Within r2SCAN meta-GGA, Ca<sub>3</sub>Ni<sub>6</sub>Ge<sub>2</sub> (space group Im-3m) is found to have a mean Bader basin volume (Ca) of 13.6 Å³, a mean Bader basin volume (Ni) of 15.0 Å³ and a mean Bader basin volume (Ge) of 19.9 Å³. Within r2SCAN meta-GGA, Rh<sub>5</sub>GaSn<sub>2</sub> (space group Pbam) is found to have a mean Bader basin volume (Rh) of 16.3 Å³, a mean Bader basin volume (Ga) of 11.2 Å³ and a mean Bader basin volume (Sn) of 14.4 Å³. Within r2SCAN meta-GGA, CaAgGe<sub>2</sub> (space group P2<sub>1</sub>/m) is found to have a mean Bader basin volume (Ca) of 14.5 Å³, a mean Bader basin volume (Ag) of 20.6 Å³ and a mean Bader basin volume (Ge) of 24.9 Å³. Within r2SCAN meta-GGA, Sc<sub>4</sub>GeTeSe<sub>2</sub> (space group P2/m) is found to have a mean Bader basin volume (Sc) of 11.8 Å³, a mean Bader basin volume (Ge) of 31.4 Å³, a mean Bader basin volume (Te) of 35.4 Å³ and a mean Bader basin volume (Se) of 30.6 Å³. Within r2SCAN meta-GGA, Ni<sub>5</sub>Ge<sub>3</sub> (space group C2/c) is found to have a mean Bader basin volume (Ni) of 11.0 Å³ and a mean Bader basin volume (Ge) of 13.9 Å³. Within r2SCAN+rVV10, C<sub>14</sub>H<sub>10</sub>N<sub>4</sub> (space group P2<sub>1</sub>/c) is found to have a mean Bader basin volume (C) of 9.4 Å³, a mean Bader basin volume (H) of 5.4 Å³ and a mean Bader basin volume (N) of 21.6 Å³. Within r2SCAN meta-GGA, CrFe<sub>3</sub>Rh<sub>12</sub> (space group P4/mmm) is found to have a mean Bader basin volume (Cr) of 9.5 Å³, a mean Bader basin volume (Fe) of 9.9 Å³ and a mean Bader basin volume (Rh) of 14.7 Å³. Mg<sub>2</sub>Pd<sub>5</sub>ZnSi<sub>2</sub> (space group P4/mbm) was studied in r2SCAN meta-GGA, where its mean Bader basin volume (Mg) equals 6.0 Å³, its mean Bader basin volume (Pd) equals 20.8 Å³, its mean Bader basin volume (Zn) equals 13.0 Å³ and its mean Bader basin volume (Si) equals 12.6 Å³.